{"formula": "hydroxylated α-Al2O3(0001), with 5.1 terminal OH and 5.1 bridging OH per nm²", "case": "F atom (bonded to Al of the surface; accepting an H bond from O) of reacted HF (split into F (on Al) and H2O (with OH from the slab, with no bond to the surface)), coverage 0.73 per nm²", "xc": "r2SCAN ΔSCF on r2SCAN+rVV10 geometries", "remark": "its lab check passed, but had no case like this; other products may be lower", "F 1s binding energy (referenced to the vacuum level of the adsorbate-free surface, calibrated to one measured line) [eV]": 691.03}
{"formula": "hydroxylated monoclinic HfO2(001), with 7.6 bridging OH per nm²", "case": "F atom (in ClF2; bonded to Cl) of reacted ClF3 (split into ClF2 (on Hf and O) and F (on Hf)), coverage 0.95 per nm²", "xc": "r2SCAN ΔSCF on r2SCAN+rVV10 geometries", "remark": "its lab check passed, but had no case like this; other products may be lower; less sure, as electrons probably drifted into a level that the hole pulls down", "F 1s binding energy (referenced to the vacuum level of the adsorbate-free surface, calibrated to one measured line) [eV]": 691.36}